Cu (Fm-3m), (111) cleavage through a layer of substitutional Ag on Cu sites, 1 Ag per 3 primitive in-plane unit cells (planar density 6.03 × 10¹⁴ cm⁻²), electrically neutral cell, fracture plane between layers initially 2.06 Å apart | RPBE on rescaled r2SCAN geometries (remark: the same calculation in r2SCAN missed its lab check) | E_seg per Ag atom (bulk → relaxed cleavage surface, negative values weaken cohesion) -0.47 eV | relative change in relaxed work of separation with respect to the pure crystal -19.1 %